* ordered InSb0.5As0.5 in P4/mmm, (3,3) superlattice: MACE-MPA-0 (machine-learned potential) bulk modulus B_0 52 GPa
* TaNbRu2Co2Pt2 in Pmmm, (1,1) superlattice: r2SCAN formation energy from the elements -0.38 eV atom⁻¹
* MnRuAs2P2 in P2, 2 + 2 superlattice: r2SCAN theoretical density 6.455 g/cc, avg. NN distance r_NN 2.344 angstrom, lattice constant a 5.186 angstrom, cell parameter along the b axis 6.046 angstrom, lattice parameter c 6.035 angstrom, β angle of the conventional unit cell 90.57 deg
* Co8NiPd in Pmmn, 2 + 2 superlattice: MACE-MPA-0 (machine-learned potential) cell volume per atom 11.5 A^3/atom